First-principles data

hybrid DFT (HSE06) predicts that a Ga vacancy near the interface of Al2SiO5 on GaN(0001) (6.1 Å into the GaN from interface 1, the Ga face, (0001), of GaN against Al2SiO5, at a site bonded to 4 N) (remark: one site in one model; the defect moves or rebonds away from this site; not converged with the cell's size; this method missed its lab check) has an effective correlation energy U (negative for negative-U behavior), charge state +3 of 0.96 eV.

DFT (r2SCAN) gives a Zn atom (bonded to 4 O; 3.49 Å from the defect) at interstitial H (charge -1; as H on metal; nearest metals In at 1.8 Å, Ga at 1.9 Å, Zn at 2.5 Å, Zn at 3.2 Å and In at 3.3 Å) in In-Ga-Zn oxide (amorphous, 2:1:3 metal atomic ratio) (remark: not checked against measurements; a learned potential made the glass; usually not the lowest form at this charge; includes a lasting rearrangement of the glass; without the cell's charged background, about 0.2 eV higher per unit of positive charge; with the core hole its sign may differ) an initial-state Zn 1s core-level shift (CLS) from the mean Zn binding energy in the defect-free film of 0.32 eV and a ΔE$_B$(Zn 1s, initial state) with respect to the same site in the defect-free cell of 0.02 eV.

LAK ΔSCF on r²SCAN geometries gives an In atom (with a share of the trapped electrons; neighbours O at 2.13 and 2.21 Å; nearest metal Ga at 3.15 Å; 2.82 Å from the defect) at interstitial H (charge -1; as a hydroxyl; nearest metals Ga at 2.4 Å, In at 2.7 Å, In at 2.8 Å, Ga at 3.0 Å and Ga at 3.1 Å) in amorphous In-Ga-O with In:Ga = 1:1 (remark: not checked against measurements; a learned potential made the glass; it may ionize in a larger cell; metals trap two of the electrons, and in HSE06 such forms are almost never as stable as charge +1; without the cell's charged background, about 0.2 eV higher per unit of positive charge) an In 3d core-level shift (CLS) from the mean In binding energy in the pristine film of -0.92 eV.

rev-vdW-DF2//r²SCAN+rVV10 gives the reaction HF(g) → F(surface) + 1/2 H2(g) on initially bare Au(100), after adsorbing 8.9 F per nm² (1.34 nm² cell) (remark: r2SCAN+rVV10 missed its lab check; a rebuilt layer, which a real surface needn't reach) an average reaction energy from zero to this coverage of 0.95 eV.